DFT results

| Compound | System | Theory | Remark | Result |
|---|---|---|---|---|
| 6-atom tungsten nucleus on the clean TiN(100) surface | lowest-energy flat-lying configuration | r2SCAN+rVV10 | - | minimum W-W interatomic distance in the cluster 2.41 Å; distance to the nearest surface N atom 1.98 Å; Σq_Bader over the cluster atoms 0.47 e; cluster net spin magnetic moment from Hirshfeld analysis 2.6 μ_B; adhesion energy from a single-point free-cluster reference at the supported geometry (positive if bound) 16.35 eV |
| a 4-atom W cluster on Ti(0001) | lowest flat-lying form | DFT (PBEsol) | the program warned about an electronic state; the slab's magnetism may be an artefact | minimum W-W interatomic distance in the cluster 2.49 Å; distance to the nearest surface Ti atom 2.46 Å; cluster net spin magnetic moment from Hirshfeld analysis 0.0 μ_B; adhesion energy from a single-point free-cluster reference at the supported geometry (positive if bound) 15.58 eV |